Ti2NbW3Al10 (P4mm); rSCAN; density of electronic states g(E) within roughly 0.4 eV on either side of the Fermi level 0.451 states/eV per atom